Computed values

K2TlFeO4 in I-4
functional: hybrid DFT (HSE06)
remark: not the ground state
highest spin moment of any atom: 4.083 μ_B

ZrTiSn in I4/mmm, (100) surface, 7.9 Å film
functional: DFT (PBEsol)
remark: doubtful
highest spin moment of any atom: 0.903 μ_B

Ta3V2S8 in C2/m
functional: hybrid DFT (HSE06)
highest spin moment of any atom: 2.199 μ_B

triclinic Gd3CuO6 in P-1
functional: hybrid DFT (HSE06)
highest spin moment of any atom: 6.927 μ_B

BaSrCrO4 in P21/m, (010) surface, 5.8 Å film
functional: HISS
highest spin moment of any atom: 1.627 μ_B

cubic Gd2Ti2O7 in Fd-3m
functional: AM05+U
highest spin moment of any atom: 6.858 μ_B
expt.: ordered moment = 1.9 μB (pyrochlore, for Gd, 0.25 K, less ordered Gd sublattice (1/4 of sites), 4-k model, neutron diffraction)

trigonal SrCoO6At in P312, neutral H at an interstitial site, 27 atoms/cell
functional: DD-RSH-CAM
remark: doubtful: differences from other cells or methods may come from unequal k-meshes, smearings or other settings
highest spin moment of any atom: 0.372 μ_B

Ga2V2O7 in C2/m
functional: SCAN+rVV10
highest spin moment of any atom: 1.039 μ_B

monoclinic VPt3S2Se6 in Pm, two-dimensional crystal, number of layers: 2
functional: HSE06+D3(BJ)
highest spin moment of any atom: 1.347 μ_B

tetragonal Cs2UI5Br in I4mm
functional: rMS-RPBEl
highest spin moment of any atom: 2.103 μ_B

Ba3As2O8 in R-3m, P substituting for O (2-fold site), 1 in 16
functional: hybrid DFT (HSE06)
remark: doubtful: differences from other cells or methods may come from unequal k-meshes, smearings or other settings
highest spin moment of any atom: 0.357 μ_B

rhombohedral BaTiO3, Rb-on-Ba substitution, 1/9 substitution
functional: DFT (PBEsol)
highest spin moment of any atom: 0.039 μ_B

K2UF6 in P-62m
functional: PBEsol+U
highest spin moment of any atom: 1.682 μ_B

FeTi2O5 in Cmcm
functional: DFT (PBEsol)
highest spin moment of any atom: 3.420 μ_B

tetragonal Rb2KTeH in P4/mmm, Bi-on-Te substitution, 1/8 substitution
functional: MS0
remark: doubtful: differences from other cells or methods may come from unequal k-meshes, smearings or other settings
highest spin moment of any atom: 0.330 μ_B

monoclinic ordered MnClBr0.5I0.5 in Cm
functional: rVV10
highest spin moment of any atom: 4.472 μ_B

β-Pu2O3(0001) surface, 11.7 Å thick film
functional: LDA+U
highest spin moment of any atom: 4.327 μ_B

cubic Ba2RuFeO6 in Fm-3m
functional: hybrid DFT (HSE06)
remark: not the ground state
highest spin moment of any atom: 4.168 μ_B

monoclinic In2MnZr2S6 in C2/m
functional: DFT (PBEsol)
remark: not the ground state; doubtful: the moment doesn't fit the electron count, so bands are partly filled on this k-mesh
highest spin moment of any atom: 4.107 μ_B

cubic Cs2NpBr6 in Fm-3m
functional: PBEsol+U+D3(BJ)
highest spin moment of any atom: 3.230 μ_B

tetragonal K2NiF4(001) surface in I4/mmm, 13.0 Å thick film
functional: r2SCAN+rVV10
remark: not the ground state
highest spin moment of any atom: 1.724 μ_B

monoclinic Mn4SnO8 in C2/m
functional: TM
remark: not the ground state
highest spin moment of any atom: 3.686 μ_B

monoclinic Ca2CrTaO6 in C2/m
functional: vdW-DF-C09
remark: not the ground state
highest spin moment of any atom: 2.650 μ_B

hexagonal TaCrB4(11-20) surface in P6/mmm, 9.2 Å thick film
functional: hybrid DFT (HSE06)
remark: doubtful: the result may owe much to the strain of another method's geometry
highest spin moment of any atom: 2.384 μ_B